DFT results

AlCrInMnTi4(11-20) surface (R3m) by r2SCAN → surface energy 1.81 J/m²
LaSnTaO6 (P21/c) by r2SCAN+rVV10 → density 7.49 g/cm³, energy above competing phases 21 meV/atom, cohesive energy 6.69 eV/atom
Ba2MgO3 (C2/c) by r2SCAN → volume 17.7 Å³ per atom
CrRuO5 (P4/n) by r2SCAN+rVV10 → volume 11.2 Å³ per atom
Ba2BeO5Sr2 (Cmcm) by r2SCAN → magnetic moment 0.00 μB per atom
BPdZr (Pmmm) by r2SCAN → volume 13.7 Å³ per atom
niobium dinitride (P-3m1) by r2SCAN → magnetic moment 0.00 μB per atom
Ca6N12Ti5V (Pmm2), double counting: following, bands: pbesol, kelvin: 600 by PBEsol+DMFT at 600 K → magnetic ions' share of the states at the poorer edge of the gap by DMFT, taken as 0 if there is no gap or a wide band sets it 0.00 %
AuMoTe4 (P2_1), NSP calculation by r2SCAN+rVV10 → volume 27.8 Å³ per atom
LaIrCl (R-3m) by r2SCAN+rVV10 → density 7.81 g/cm³, energy above competing phases 44 meV/atom, cohesive energy 6.06 eV/atom
MnO5ScTi (P4mm) by r2SCAN+U → volume 13.2 Å³ per atom
CrPoI (P21/m) by r2SCAN+rVV10 → largest atomic moment 3.42 μB, magnetisation 0.00 T, lead of parallel spins over the best other order -24 meV per magnetic atom
Li2AgSiO4 (Pc) by r2SCAN → largest atomic moment 0.22 μB, magnetisation 0.00 T, lead of parallel spins over the best other order -71 meV per magnetic atom
NbO(AsO4) (P4/n) by HSE06 → calculated least direct gap 5.35 eV, density 4.55 g/cm³, energy above competing phases 16 meV/atom
AsB5N4 (P2_1/c) by r2SCAN+rVV10 → volume 11.3 Å³ per atom
AlO5W (Pmm2) by r2SCAN+rVV10 → formation energy -2.38 eV per atom